First-principles data

formula & space group & system & method & result \\
\hline
La2Pd3InSn4 & P-4m2, #115 & neutral tin vacancy defect (site 3 of 3), 30-atom supercell & r²SCAN+SOC & density of states within about 0.4 eV of the Fermi level 0.447 states/eV per atom \\
chromium gallium carbide MAX phase & - & gold substitutional on gallium, 1 out of 8 & r²SCAN & density of states within about 0.4 eV of the Fermi level 0.746 states/eV per atom; spin polarisation near the Fermi level 48.65 %; net spin moment of the cell 30.41 μB; largest spin moment on one atom 2.206 μB \\
Sc4C2SbP & P-6m2, #187 & neutral interstitial antimony, 32-atom supercell & mTASK & density of states within about 0.4 eV of the Fermi level 0.160 states/eV per atom \\
AuCu3Sn2Bi2 & P3m1, #156 & neutral bismuth vacancy defect (next to 3 Au and 3 Cu), 32-atom supercell & optB88-vdW & density of states within about 0.4 eV of the Fermi level 0.412 states/eV per atom \\